[DFT-LDA] 3C-SiC [No. 216]: total energy with respect to the P3m1 structure = -806.9 meV atom⁻¹